{"formula": "cyclo[C(C)CCHCHCH]* on Rh(111)", "xc": "RPBE//rev-vdW-DF2", "remark": "the same calculation in rev-vdW-DF2 missed its lab check", "formation energy relative to CH4(g) and H2(g) [eV]": 8.72}
{"formula": "chlorine interstitial (Cl_i) in a-In-Ga-Zn-O with In:Ga:Zn = 2:3:1", "case": "at a site where it rests at charge -1 as a chloride ion, with Cl bonded to In at 2.62 Å, Ga at 2.66 Å, In at 2.69 Å, In at 2.72 Å, Fermi level at the conduction band minimum, against ½Cl2", "xc": "DD-PBE0", "remark": "a learned potential made the glass; not checked against measurements; one site in one model", "formation energy in charge state -1 [eV]": -1.43}
{"formula": "an interstitial N2 molecule in amorphous In-Ga-Zn oxide (In:Ga:Zn = 1:1:4)", "case": "at a site beside a void where it rests at charge 0 as an N2 molecule, with N bonded to no metal, and N bonded to no metal, Fermi level at the conduction band minimum, against N2 gas", "xc": "DD-PBE0", "remark": "a learned potential made the glass; not checked against measurements; without dispersion; one site in one model", "formation energy in charge state 0 [eV]": 1.21}
{"formula": "F on O's site in amorphous InGaZnO4 (cooled at 3 K/ps)", "case": "at an O site originally bonded to Zn at 1.96 Å, Ga at 2.02 Å, In at 2.19 Å, In at 2.26 Å, Fermi level at the conduction band minimum, against ½F2 and ½O2", "xc": "r²SCAN", "remark": "a learned potential made the glass; not checked against measurements; one site in one model; in a larger cell the conduction band may take its electrons", "formation energy in charge state -1 [eV]": 0.60}
{"formula": "F_O defect in a-In-Ga-Zn-O with a cation ratio of In:Ga:Zn = 1:1:2", "case": "O position with first-shell Zn at 1.97, 2.07 Å and In at 2.13, 2.29 Å in the undefected host, EF at the CB minimum, (1/2)F2 and (1/2)O2 as energy references", "xc": "r²SCAN", "remark": "a learned potential made the glass; not checked against measurements; one site in one model; in a larger cell the conduction band may take its electrons; the ion has left its site, so it's more like an interstitial near a neutral vacancy; includes a lasting rearrangement of the glass", "formation energy in charge state -1 [eV]": 0.98}
{"formula": "adsorbed NH on Hf/N-terminated HfN(100)", "xc": "rev-vdW-DF2", "remark": "this method missed its lab check; the program warned about an electronic state", "formation energy relative to NH3(g) and H2(g) [eV]": -0.12}
{"formula": "Ru(0001) with adsorbed CH2C(C)C", "xc": "RPBE//rev-vdW-DF2", "remark": "the same calculation in rev-vdW-DF2 missed its lab check", "formation energy relative to CH4(g) and H2(g) [eV]": 6.21}
{"formula": "Al(dmap) adsorbed on Cu(111)", "case": "dmap: 1-dimethylamino-2-propoxide", "xc": "r2SCAN+rVV10//rev-vdW-DF2", "remark": "the same calculation in rev-vdW-DF2 missed its lab check", "formation energy relative to Al(s), CH4(g), H2O(g), NH3(g) and H2(g) [eV]": 2.47}
{"formula": "adsorbed CH3CCHCCH3 on Al/Ir-terminated IrAl(110)", "xc": "r2SCAN+rVV10//rev-vdW-DF2", "remark": "the same calculation in rev-vdW-DF2 missed its lab check", "formation energy relative to CH4(g) and H2(g) [eV]": 4.24}
{"formula": "oxygen interstitial (O_i) in a-In-Ga-Zn-O with In:Ga:Zn = 3:2:1", "case": "at a site where it rests at charge 0 as a peroxide ion, with O bonded to In at 2.13 Å, and O bonded to In at 2.26 Å, In at 2.36 Å, In at 2.37 Å, Fermi level at the conduction band minimum, against ½O2", "xc": "DD-PBE0", "remark": "a learned potential made the glass; not checked against measurements, and a related check on crystals missed; one site in one model", "formation energy in charge state 0 [eV]": 0.54, "formation energy in charge state -2 [eV]": -1.41}
{"formula": "Mo(NH)F adsorbed on Mo/N-terminated β-Mo2N(001)", "xc": "RPBE//rev-vdW-DF2", "remark": "the same calculation in rev-vdW-DF2 missed its lab check", "formation energy referenced to solid Mo and gas-phase HF, NH3 and H2 [eV]": -0.65}
{"formula": "F on O's site in amorphous In-Ga-Zn oxide (In:Ga:Zn = 1:3:2)", "case": "at an O site originally bonded to Ga at 1.82 Å, Ga at 1.83 Å, Zn at 1.99 Å, Fermi level at the conduction band minimum, against ½F2 and ½O2", "xc": "HISS", "remark": "a learned potential made the glass; not checked against measurements; one site in one model; the ion has left its site, so it's more like an interstitial near a neutral vacancy", "formation energy in charge state -1 [eV]": 0.41}